Calculated properties

compound & case & method & DOS near EF (about ±0.2 eV) [states/eV per atom] & Fermi-surface average of vF [10⁵ m/s] & strain energy [meV atom⁻¹] & average in-plane stress (tensile positive) [GPa] \\
\hline
AlB2-type ScZn2 & biaxially strained by -3% in the (0001) plane & GGA-PBEsol & 0.653 & 4.758 & 21.60 & -7.072 \\